a-SiO₂ (4.1 OH/nm²), band of the Si-O stretch of OH bonded to Si (mixed with the motion of the slab's own bonds; 2 modes per cell) at the reacting site after the step O-H* + O-SiMe2(NMe2)* → (O)2SiMe2* + HNMe2 (earlier: SiMe2(NMe2)2 binds at O-H and loses NMe2 as HNMe2), cell covering 1.5 square nanometres by r2SCAN+rVV10 (remark: such values missed their lab check in r2SCAN+rVV10; one small patch, and a learned potential made the glass; the product may have lower forms) -> harmonic wave number of the lowest-energy mode in the band 964 cm⁻¹, maximum harmonic wavenumber among the band's modes 984 cm⁻¹
Si(100)-p(2×2) (clean, buckled dimers), band of the scissor of CH2 bonded to C and N (mixed with the antisymmetric deformation of CH3 bonded to C; antisymmetric deformation of CH3 bonded to N; 2 modes per cell) at the reacting site after the step Hf(NEtMe)4 → Hf(NEtMe)3* + NEtMe*, cell covering 1.2 square nanometres by r2SCAN+rVV10 (remark: the product may have lower forms) -> harmonic wave number of the lowest-energy mode in the band 1451 cm⁻¹, maximum harmonic wavenumber among the band's modes 1472 cm⁻¹